First-principles data

| Compound | Symmetry | System | Functional | Remark | Result |
|---|---|---|---|---|---|
| Ir-Au compound IrAu | Pm-3m | - | PBE | - | density of states within about 0.2 eV of the Fermi energy 1.557 states/eV per atom; average electron speed at the Fermi level 3.664 10⁵ m/s; polarization-averaged intraband plasma energy 7.377 eV; orientationally averaged ρλ figure of merit 4.852 10⁻¹⁶ Ω m² |
| Ru-Co-Ni compound RuCoNi | I4mm | - | LDA | - | density of states within about 0.2 eV of the Fermi energy 1.611 states/eV per atom; average electron speed at the Fermi level 2.679 10⁵ m/s; largest single-site spin moment (m_max) 0.000 μB |
| GeC7 | P-6m2 | on the lattice of SiC7 | PBE+D3 | - | density of states within about 0.2 eV of the Fermi energy 0.048 states/eV per atom |
| SnPtSe4 (tin platinum selenide) | P-3m1 | (0001) biaxial strain, ε = -1% | r2SCAN | - | density of states within about 0.2 eV of the Fermi energy 0.091 states/eV per atom |
| In2PBi | R3m | keeping the In2PSb lattice | r2SCAN | - | density of states within about 0.2 eV of the Fermi energy 0.097 states/eV per atom |
| Pd2GeIn | C222 | - | LDA | - | density of states within about 0.2 eV of the Fermi energy 0.493 states/eV per atom; average electron speed at the Fermi level 5.769 10⁵ m/s |
| BaCaNb2O6 (barium calcium niobium oxide) | P4/mmm | keeping the SrCaNb2O6 lattice | WC | doubtful | density of states within about 0.2 eV of the Fermi energy 0.238 states/eV per atom |
| CaIn2Si2 (calcium indium silicide) | P4mm | +2% biaxial strain parallel to (001), zero out-of-plane strain | WC | - | density of states within about 0.2 eV of the Fermi energy 0.212 states/eV per atom |
| Sr-Lu-In compound Sr2LuIn | Fm-3m | - | PBE | - | density of states within about 0.2 eV of the Fermi energy 0.556 states/eV per atom; average electron speed at the Fermi level 3.751 10⁵ m/s |
| MnNbP2 (manganese niobium phosphide) | P-3m1 | - | r2SCAN | - | density of states within about 0.2 eV of the Fermi energy 0.560 states/eV per atom; average electron speed at the Fermi level 3.633 10⁵ m/s; electron spin polarization in an energy window around E_F -28.71 %; largest single-site spin moment (m_max) 2.697 μB |
| NiIrGeSi | P2_1/m | - | PBEsol | - | density of states within about 0.2 eV of the Fermi energy 0.291 states/eV per atom |
| CGeSi6 | P3m1 | - | PBEsol | - | density of states within about 0.2 eV of the Fermi energy 0.101 states/eV per atom |